{"compound": "NiSi(001) on monoclinic HfO2(10-1)", "method": "r2SCAN+rVV10", "remark": "this method failed a lab check: work of separation", "interfacial work of separation [J/m2]": 1.91}
{"compound": "ScSe(100) on Bi2GeO5(110), coincidence cell 2", "method": "r2SCAN+rVV10", "remark": "this method failed a lab check: work of separation", "interfacial work of separation [J/m2]": 1.39}
{"compound": "HoTl(110) on La2Zr2O7(110)", "method": "r2SCAN+rVV10", "remark": "this method failed a lab check: work of separation", "interfacial work of separation [J/m2]": 1.35}
{"compound": "Pnma Sb2S3(100) on R-3m CaCN2(01-12)", "method": "r2SCAN+rVV10", "interfacial work of separation [J/m2]": 0.351, "closest atomic contact across the interface [Å]": 2.87, "interfacial dipole shift [eV]": 0.685}
{"compound": "tetragonal YSi2(103) on CoSi2(111)", "method": "r2SCAN+rVV10", "interfacial work of separation [J/m2]": 2.02, "closest atomic contact across the interface [Å]": 2.19, "ΔΦ (YSi2 relative to CoSi2) [eV]": -0.820}
{"compound": "CuAu(101) on N-ended TaN(0001) (tungsten carbide structure)", "method": "r2SCAN+rVV10", "interfacial work of separation [J/m2]": 1.98, "work of adhesion (limited to the metal's work of cohesion) [J/m2]": 1.98, "contact angle (CA) [deg]": 66.1, "interlayer distance at the interface [Å]": 1.89}
{"compound": "Na4OI2(001) on InSb(100)", "method": "r2SCAN+rVV10", "interfacial work of separation [J/m2]": 0.387, "closest atomic contact across the interface [Å]": 3.24, "interfacial dipole shift [eV]": -0.844}
{"compound": "Ag(001) on Cu2O(111) (cuprite structure)", "method": "r2SCAN+rVV10", "remark": "this method failed a lab check: a work of adhesion's change between two substrates", "interfacial work of separation [J/m2]": 1.64, "work of adhesion (limited to the metal's work of cohesion) [J/m2]": 1.64, "contact angle (CA) [deg]": 74.7}
{"compound": "RbLaO2(10-14) on BaF2(111), coincidence cell 2", "method": "r2SCAN+rVV10", "interfacial work of separation [J/m2]": 0.525, "closest atomic contact across the interface [Å]": 2.59, "interfacial dipole shift [eV]": -0.637}
{"compound": "Fdd2 Ag2O3(110) on P42/mnm TiO2(110)", "method": "r2SCAN+rVV10", "interfacial work of separation [J/m2]": 0.849, "closest atomic contact across the interface [Å]": 1.74, "interfacial dipole shift [eV]": -0.621}
{"compound": "Bi(0001) bonded to Ta2C(0001)", "method": "r2SCAN+rVV10", "interfacial work of separation [J/m2]": 2.58, "contact angle (CA) [deg]": 0, "interlayer distance at the interface [Å]": 2.36}
{"compound": "BaMoO3(100) on AlSb(100)", "method": "r2SCAN+rVV10", "remark": "this method failed a lab check: work of separation", "interfacial work of separation [J/m2]": 1.17}
{"compound": "Pnma Sb2S3(100) on R-3m Bi2Te3(0001)", "method": "r2SCAN+rVV10", "interfacial work of separation [J/m2]": 0.222, "closest atomic contact across the interface [Å]": 3.62, "interfacial dipole shift [eV]": 0.0588}
{"compound": "C2/m CuAl(11-2) on R-3m KYS2(10-14)", "method": "r2SCAN+rVV10", "remark": "this method failed a lab check: work of separation", "interfacial work of separation [J/m2]": 0.891}
{"compound": "Ag(110) on bixbyite-type Pr2O3(110)", "method": "r2SCAN+rVV10", "remark": "this method failed a lab check: work of separation", "interfacial work of separation [J/m2]": 1.14}
{"compound": "F-43m CuCl(110) on I-42d CuGaSe2(110)", "method": "r2SCAN+rVV10", "interfacial work of separation [J/m2]": 0.688, "closest atomic contact across the interface [Å]": 2.31, "interfacial dipole shift [eV]": -0.0841}
{"compound": "SrPd5(0001) on GaP(110)", "method": "r2SCAN+rVV10", "remark": "this method failed a lab check: work of separation", "interfacial work of separation [J/m2]": 2.48}
{"compound": "AgCl(100) on SrP(10-10)", "method": "r2SCAN+rVV10", "interfacial work of separation [J/m2]": 1.59, "closest atomic contact across the interface [Å]": 2.42, "interfacial dipole shift [eV]": 2.21}
{"compound": "LiBr(100) on KPrTe2(0001), coincidence cell 2", "method": "r2SCAN+rVV10", "interfacial work of separation [J/m2]": 0.164, "closest atomic contact across the interface [Å]": 3.31, "interfacial dipole shift [eV]": 0.461}
{"compound": "YH2(111) on YCu5(10-10)", "method": "r2SCAN+rVV10", "interfacial work of separation [J/m2]": 1.74, "closest atomic contact across the interface [Å]": 1.74, "ΔΦ (YH2 relative to YCu5) [eV]": -1.43}
{"compound": "TmAu(100) on YSF(10-10)", "method": "r2SCAN+rVV10", "remark": "this method failed a lab check: work of separation", "interfacial work of separation [J/m2]": 1.21}
{"compound": "Pnma PtSi(011) on R-3m RbSmSe2(0001), fit 2", "method": "r2SCAN+rVV10", "remark": "this method failed a lab check: work of separation", "interfacial work of separation [J/m2]": 0.396}
{"compound": "CoPt(001) on ScS(100)", "method": "r2SCAN+rVV10", "interfacial work of separation [J/m2]": 2.90, "closest atomic contact across the interface [Å]": 2.83, "ΔΦ (CoPt relative to ScS) [eV]": 2.44}
{"compound": "LaGa2(0001) on LaZn(110)", "method": "r2SCAN+rVV10", "interfacial work of separation [J/m2]": 2.49, "closest atomic contact across the interface [Å]": 2.63, "ΔΦ (LaGa2 relative to LaZn) [eV]": 1.19}
{"compound": "P63/mmc Ta4AlC3(0001) on P-43m Cu3NbS4(110)", "method": "r2SCAN+rVV10", "remark": "this method failed a lab check: work of separation", "interfacial work of separation [J/m2]": 2.47}
{"compound": "Xe(100) on ScF3(110)", "method": "r2SCAN+rVV10", "interfacial work of separation [J/m2]": 0.0603, "closest atomic contact across the interface [Å]": 3.37, "interfacial dipole shift [eV]": -0.00872}
{"compound": "P21/c La2Si2O7(001) on R-3m CdCN2(01-12)", "method": "r2SCAN+rVV10", "interfacial work of separation [J/m2]": 0.811, "closest atomic contact across the interface [Å]": 2.18, "interfacial dipole shift [eV]": 0.296}
{"compound": "AlAs(110) on Sr3SiO(100)", "method": "r2SCAN+rVV10", "interfacial work of separation [J/m2]": 0.870, "closest atomic contact across the interface [Å]": 2.53, "interfacial dipole shift [eV]": 2.26}
{"compound": "BaMoO3(100) on CoSi(100)", "method": "r2SCAN+rVV10", "interfacial work of separation [J/m2]": 2.03, "closest atomic contact across the interface [Å]": 1.81, "ΔΦ (BaMoO3 relative to CoSi) [eV]": -1.55}
{"compound": "AlP(110) on CuCl(110)", "method": "r2SCAN+rVV10", "interfacial work of separation [J/m2]": 1.33, "closest atomic contact across the interface [Å]": 2.16, "interfacial dipole shift [eV]": 0.480}
{"compound": "bilayer InTe", "method": "r2SCAN+rVV10", "remark": "this method failed a lab check: work of separation", "work of adhesion [J/m2]": 0.230}
{"compound": "ZrTe2(0001) on TaN(10-11) (P-6m2), coincidence cell 2", "method": "r2SCAN+rVV10", "interfacial work of separation [J/m2]": 1.90, "closest atomic contact across the interface [Å]": 2.75, "ΔΦ (ZrTe2 relative to TaN) [eV]": 0.710}